When AlScCu2Cl8 (space group C2) is calculated with PBEsol (remark: doubtful: it relaxed to a cell whose proportions differ from the given one's by over 8%), the mean electron effective mass is 5.15 electron masses.

We ran r2SCAN on SrBa3Cl4Br4 (space group I4mm) and found that its mean electron effective mass is 0.78 electron masses.

When LiK2Sb (space group F-43m) is calculated with TASK, the mean electron effective mass is 0.24 electron masses.

When Si5Sn (space group I-4m2) is calculated with vdW-DF3-opt2 (remark: doubtful: the gap is so narrow that the bands may be inverted), the mean electron effective mass is 0.29 electron masses.

We ran r2SCAN on Bi2MgBa2 (space group Cmc21) and found that its mean electron effective mass is 0.13 electron masses.

When Bi2STeCl2 (space group P3m1) is calculated with r²SCAN+D3(BJ)-ATM, the mean electron effective mass is 0.55 electron masses.

We ran rev-vdW-DF2 on GaY2Sc3N6 (space group P-6m2) and found that its mean electron effective mass is 0.52 electron masses.

We ran HISS+SOC on SnRbH (space group P21/m) and found that its mean electron effective mass is 0.17 electron masses.

We ran r2SCAN on Al4Ga2SbAs5 (space group R3) and found that its mean electron effective mass is 0.11 electron masses.

We ran TASK on Sr2CdPAs (space group P21/m) and found that its mean electron effective mass is 0.35 electron masses.

We ran TASK on MgSrSe2 (space group R3m) and found that its mean electron effective mass is 0.62 electron masses.

When RbIrS2 (space group P-3m1) is calculated with MS1, the mean electron effective mass is 0.46 electron masses.

We ran r2SCAN on GaKPH (space group P3m1) and found that its mean electron effective mass is 0.17 electron masses.

We ran PBEsol on NbTaLu2O8 (space group P2) (remark: doubtful) and found that its mean electron effective mass is 4.38 electron masses.

We ran mBEEF on Cd3Hg2S4Se (space group R3m) and found that its mean electron effective mass is 0.08 electron masses.

We ran MGGAC on In6Sr4O12Te (space group I-43m) and found that its mean electron effective mass is 0.44 electron masses.